Computed values

At the r2SCAN+rVV10 level, Ba3AgBi6Se13 in P21/m shows a local magnetic moment on Ag of 0.17 Bohr magnetons.
At the r²SCAN level, Pt₂Rh₅Ni₅ in C2/m, No. 12 shows a local magnetic moment on Pt of 0.41 Bohr magnetons.
At the r²SCAN level, Ti2CoB2 in Cmmm shows a local magnetic moment on Ti of -0.04 Bohr magnetons and a local magnetic moment on Co of 1.36 Bohr magnetons.
At the r²SCAN level, FeCrP₂ in Pmn2₁, No. 31 shows a local magnetic moment on Cr of 1.88 Bohr magnetons and a local magnetic moment on Fe of 1.39 Bohr magnetons.
At the r²SCAN level, PtRhNi₂ in I4̄m2, No. 119 shows a local magnetic moment on Rh of 0.92 Bohr magnetons and a local magnetic moment on Pt of 0.46 Bohr magnetons.
According to r²SCAN, Sc6ZnSb2 in P-62m has a local magnetic moment on Sb of -0.04 Bohr magnetons.
According to r2SCAN+rVV10, Ta₂AuF₁₂ in P1̄, No. 2 has a local magnetic moment on Au of 0.62 Bohr magnetons.
According to r2SCAN+rVV10, NpUBa₂S₆ in P2₁/c, No. 14 has a local magnetic moment on U of 1.38 Bohr magnetons and a local magnetic moment on Np of 3.44 Bohr magnetons.